Computed values

[r2SCAN meta-GGA] Ag2GaAlO4 [#164]: volume = 11.5 Å³/atom
[r²SCAN+rVV10] CoGe2 [#189]: volume = 13.9 Å³/atom
[HSE06 hybrid DFT] ZnIn2ZrN4 [I-4], on the lattice of ZnSc2ZrN4: calculated smallest direct gap = 2.970 eV
[HSE06 hybrid DFT] Na2Ga2S3Se [C2]: calculated smallest direct gap = 3.526 eV